First-principles data

1. the Σ9 (114)[1-10] symmetric tilt grain boundary in rock-salt TiN: PBEsol (remark: not checked against measurements) work of separation 2.26 J/m²
2. (22-43) twin boundary of WC (WC structure): PBEsol (remark: not checked against measurements) work of separation 4.78 J/m²
3. (21-34) twin interface in Os (hcp): r2SCAN (remark: not checked against measurements) work of separation 5.66 J/m²
4. the Σ5 (430)/(100)[001] asymmetric tilt grain boundary in fluorite NiSi2: r2SCAN (remark: not checked against measurements) work of separation 1.91 J/m²
5. fcc Cu(111)/Cu(111) interface with 12 × 10¹⁴ H atoms/cm² between the two sides, lower layer first, close-packed directions parallel, aligned electrodes: RPBE (remark: the same calculation in r2SCAN missed its lab check; an idealized interface) work of separation (at the weakest cut) 1.16 J/m²
6. (111) twin boundary of monoclinic HfO2: PBEsol (remark: not checked against measurements) work of separation 1.75 J/m²
7. Σ97 (940)[001] symmetric tilt grain boundary in fcc Al: RPBE (remark: not checked against measurements) work of separation 1.36 J/m²
8. Σ11 (441)/(-2-25)[1-10] asymmetric tilt grain boundary in diamond-cubic Si: r2SCAN (remark: not checked against measurements; may not be converged) work of separation 2.66 J/m²
9. Σ39 (752)[-111] symmetric tilt grain boundary in CsCl-type RhAl: RPBE (remark: not checked against measurements) work of separation 2.33 J/m²
10. the Σ49 (853)[-111] symmetric tilt grain boundary in bcc Mo: r2SCAN (remark: not checked against measurements) work of separation 4.53 J/m²
11. the (31-43) twin boundary in WC-type TaN: RPBE (remark: not checked against measurements; a lower structure may exist) work of separation 2.76 J/m²
12. Σ13 (001) twist grain boundary in fcc Ir: RPBE (remark: not checked against measurements) work of separation 4.02 J/m²